Calculated properties

Compound; Symmetry; Theory; E_f [eV/atom]; experimental value
FeNaO2; No. 92; PBE; -1.52; FeNaO2 (phase not stated): formation enthalpy = -706.1 kJ/mol (298.15 K)